crystal & case & method & average nearest-neighbor distance ⟨dNN⟩ [angstrom] & minimum first-shell distance around B [angstrom] & longest B–neighbour distance in the first coordination sphere [angstrom] \\
\hline
orthorhombic CrB & shear strain of +0.75% between the [001] and [010] directions & DFT-r2SCAN & 1.955 & 1.766 & 1.774 \\